Computed values

formula & system & method & remark & result \\
\hline
a-SiO2 with a surface OH coverage of 4.1 per nm² & reaction O-H* + CoCp(CO)2 → O-Co(CO)2* + CpH (CoCp(CO)2 = dicarbonyl(cyclopentadienyl)cobalt), 1.45 nm² cell, gas at 10 Pa & transition-state theory on ωB97M-V//r2SCAN+rVV10 & r2SCAN+rVV10 missed its lab check on sticking probabilities; a lower path may exist; one patch of a glass that a learned potential made; other bonds change too; the slab has a lower form & log₁₀ of the net reaction rate per surface site (s⁻¹) at 150 °C, side reactions ignored -12.9; log₁₀ of the net reaction rate per surface site (s⁻¹) at 250 °C, side reactions ignored -10.5; log₁₀ of the net reaction rate per surface site (s⁻¹) at 350 °C, side reactions ignored -8.9; log₁₀ of the net reaction rate per surface site (s⁻¹) at 450 °C, side reactions ignored -7.7 \\
zero-bias junction of w-GaN(0001) with Ti-terminated TiC(111) on both sides & 8 cation planes thick, rock-salt TiC strained to fit the film, abrupt single-domain model, planes counted from the interface that the polarization points away from & r2SCAN+rVV10 & not checked against measurements & mean QTAIM charge of the cations in cation plane 7 1.26 e; mean QTAIM charge of the cations in cation plane 8 0.88 e \\
4H-silicon carbide & Co-on-C substitution, on the 2a site with 4 Si neighbours at a mean 1.89 Å & r²SCAN & - & shortest Co–C bond length, q = -1 2.05 Å; off-center distance of the Co dopant, charge state -1 1.61 Å \\
(110) MgO/BeO superlattice in the rock-salt structure & 7 and 1 cation planes in turn, stress-free, space group Pm & r2SCAN+rVV10 & not checked against measurements & Be effective coordination number 3; maximum beryllium offset with respect to its site in the ideal structure 0.87 Å; maximum oxygen offset with respect to its site in the ideal structure 0.28 Å \\